Q: What does HSE06 (partly with r²SCAN force constants) + T-matrix and Boltzmann transport give for the zinc monovacancy (V_Zn) in B4 ZnO (charge -2, no free-carrier scattering, 1e20 defects/cm³) (remark: the same calculation in r2SCAN missed its lab check on dopants that give free carriers; the defect's scattering is probably a little low; the longest shear waves are probably too slow; a lower structure may have been missed; this charge state may not be the stable one; rough, as an atom is too loosely held to be harmonic)?
A: The mean phonon-defect scattering rate (0.5 THz) is 0.52 ns⁻¹ and the mean phonon-defect scattering rate (1 THz) is 6.3 ns⁻¹.